When the (112) surface of LaNiIn4 (Cmcm) (no spin) is calculated with r2SCAN meta-GGA, the surface energy is 0.84 J/m2.
When the (102) facet of PdInSn2 (#123) is calculated with r2SCAN+rVV10 (remark: perhaps lowered by a distortion), the surface energy is 0.18 J/m2.
When the (102) facet of Ca5GeSi2 (#140) is calculated with GGA-PBEsol, the surface energy is 0.82 J/m2.
We ran r2SCAN meta-GGA on the (10-12) facet of Hf2AlN MAX phase and found that its surface energy is 1.99 J/m2.
When the (001) facet of Sc6SbSe4 (#63) is calculated with r2SCAN meta-GGA, the surface energy is 0.80 J/m2.
When the (111) facet of Nb6AlSn (#200) is calculated with r2SCAN meta-GGA, the surface energy is 1.99 J/m2.
When the (10-1) surface of Pb2O3 (P21/c) is calculated with r2SCAN meta-GGA, the surface energy is 0.54 J/m2.
We ran r2SCAN+rVV10 on the (114) facet of In4Sb3Se (#121) and found that its surface energy is 0.49 J/m2.
When the (100) facet of K5Bi2Sb2 (#12) is calculated with r2SCAN meta-GGA, the surface energy is 0.17 J/m2.
We ran r2SCAN+rVV10 on the (010) surface of RbScF4 (Pmmn) and found that its surface energy is 0.58 J/m2.
When the (114) surface of Cu2MgSnTe4 (I-4) is calculated with r2SCAN+rVV10 (remark: may be polar), the surface energy is 0.53 J/m2.
When the (211) facet of sodalite-type C4A3 is calculated with r2SCAN meta-GGA (remark: may be polar), the surface energy is 1.79 J/m2.